Computed values

Task: estimate the PBE result for hexagonal ordered Si0.5Sn0.5 [P63mc].
Answer: transverse speed of sound in a polycrystal 2.935 km/s and elastic Debye temperature 317.8 K